{"compound": "ordered Ge0.5Si0.5Se2", "space_group": "P2221", "method": "r2SCAN+rVV10", "E_form [eV atom⁻¹]": -0.40}
{"compound": "AgAsSe3", "space_group": "Pna21", "method": "r2SCAN+rVV10", "E_form [eV atom⁻¹]": -0.08}
{"compound": "Ag2Te", "space_group": "P4/nmm", "system": "spin polarization neglected", "lab value": "Ag2Te (P21/c): formation enthalpy = -37.2 kJ/mol (298 K)", "method": "r2SCAN+rVV10", "E_form [eV atom⁻¹]": -0.07}
{"compound": "Mn3O2S", "space_group": "C2/m", "method": "r2SCAN meta-GGA", "E_form [eV atom⁻¹]": -1.58}
{"compound": "Al14CuFe7", "space_group": "P4/mmm", "method": "r2SCAN meta-GGA", "E_form [eV atom⁻¹]": -0.25}
{"compound": "CrNa3F5", "space_group": "Cm", "method": "r2SCAN+U", "E_form [eV atom⁻¹]": -2.85}
{"compound": "LuNi3H", "space_group": "Pm-3m", "method": "r2SCAN meta-GGA", "E_form [eV atom⁻¹]": -0.28}
{"compound": "Mo2Te3", "space_group": "Cmcm", "method": "r2SCAN+rVV10", "E_form [eV atom⁻¹]": -0.20}
{"compound": "TiNi2SiO6", "space_group": "P-1", "method": "r2SCAN+U", "E_form [eV atom⁻¹]": -2.40}
{"compound": "brownmillerite Al2Ca2O5", "lab value": "Al2Ca2O5 (phase not stated): formation enthalpy = -704 kcal/mol (298 K)", "method": "r2SCAN meta-GGA", "E_form [eV atom⁻¹]": -3.31}
{"compound": "CuO", "space_group": "C2/c", "lab value": "CuO (tenorite, C2/c): formation enthalpy = -157.3 kJ/mol, or -0.8152 eV/atom (298 K)", "method": "r2SCAN+U", "E_form [eV atom⁻¹]": -0.77}
{"compound": "chalcopyrite CuGaSe2", "space_group": "I-42d", "lab value": "formation enthalpy = -316.6 kJ/mol", "method": "r2SCAN+rVV10", "E_form [eV atom⁻¹]": -0.56}
{"compound": "Ni4Pd13Sn3", "space_group": "Pmm2", "method": "r2SCAN meta-GGA", "E_form [eV atom⁻¹]": -0.28}
{"compound": "Ni3GeS5", "space_group": "P21/m", "method": "r2SCAN+rVV10", "E_form [eV atom⁻¹]": -0.42}
{"compound": "Zr6CO8Se2", "space_group": "P-3m1", "method": "r2SCAN+rVV10", "E_form [eV atom⁻¹]": -2.99}
{"compound": "sulfoapatite Ba10P6O24S", "method": "r2SCAN meta-GGA", "E_form [eV atom⁻¹]": -3.10}
{"compound": "ZrMoGa3", "space_group": "C2/m", "method": "r2SCAN meta-GGA", "E_form [eV atom⁻¹]": -0.42}
{"compound": "K2Fe2VO9P", "space_group": "C2/m", "method": "r2SCAN+U", "E_form [eV atom⁻¹]": -2.23}
{"compound": "WVScO7", "space_group": "P213", "method": "r2SCAN meta-GGA", "E_form [eV atom⁻¹]": -2.77}
{"compound": "NaInI4", "space_group": "P212121", "method": "r2SCAN+rVV10", "E_form [eV atom⁻¹]": -0.89}
{"compound": "BeMgO2", "space_group": "Pca21", "method": "r2SCAN meta-GGA", "E_form [eV atom⁻¹]": -2.90}
{"compound": "Fe2Pd3", "space_group": "Cmcm", "method": "r2SCAN meta-GGA", "E_form [eV atom⁻¹]": -0.11}
{"compound": "Y3HfPt4PbBi3", "space_group": "P-42m", "method": "r2SCAN meta-GGA", "E_form [eV atom⁻¹]": -1.06}
{"compound": "AlGa2B3", "space_group": "P21/m", "method": "r2SCAN meta-GGA", "E_form [eV atom⁻¹]": 0.03}